Calculated properties

When Cl4SSc4Se3 (Fmm2) is calculated with HSE06+D3, the computed energy band gap is 2.50 eV.
When CaSc2Au3 (P4/mmm) is calculated with PET-MAD-S 1.6 (machine-learned potential), the arithmetic mean of the Voigt and Reuss shear moduli is 34.48 GPa, the aggregate Young's modulus Y (VRH) is 90.20 GPa, the elastic stiffness constant C11 is 115.0 GPa, the elastic stiffness constant C12 is 63.84 GPa, the elastic stiffness constant C13 is 53.68 GPa and the elastic stiffness constant C33 is 132.5 GPa.
We ran HSE06 on LuNb2O8Sc (I-4m2) and found that its formation energy from the elements is -3.09 eV/atom.
When ordered Al0.25Ga0.75Se (C2) is calculated with r2SCAN, the electron band mass is 0.25 m₀.